Computed values

Compound; Space group; Case; Functional; Result
monoclinic MgCd₄ZnS₆; No. 6; neutral S_Cd defect (site 3 of 4), 24-atom supercell; PBEsol; "theoretical largest energy gap near the Fermi level 0.929 eV; theoretical highest occupied to lowest unoccupied eigenvalue gap 0.929 eV"
tetragonal CoCu₃Al(110); No. 107; film 7.5 angstroms in thickness; HSE06; "near-Fermi-level density of states (DOS, window half-width ≈ 0.2 eV) 0.281 states/eV per atom; spin polarisation of the electronic states near the Fermi level -2.56 %"
stannite Cu₂HgSnTe₄; -; Si_Cu defect, 1 out of 8; HSE06; theoretical highest occupied to lowest unoccupied eigenvalue gap 0.000 eV
W2Mo2GeSi7; Cm; neutral Mo vacancy, 36-atom cell, from the pure elements; r2SCAN; E_form 3.64 eV